We ran r2SCAN+rVV10 on the ligand transfer O* + NbCl5 → O-NbCl4* + Cl*, which hands Cl to a top In atom (originally bonded to 5 O) on clean In₂O₃(111) surface of the bixbyite phase (1.78 nm² surface cell) and found that its Cl-In distance at the transition state (a bond that the reaction forms) is 4.03 Å, its Nb-O distance at the transition state (a bond that the reaction forms) is 3.07 Å, its Nb-Cl distance at the transition state (a bond that the reaction breaks) is 3.07 Å and its lower bound on the transition state's imaginary frequency is 76 cm-1.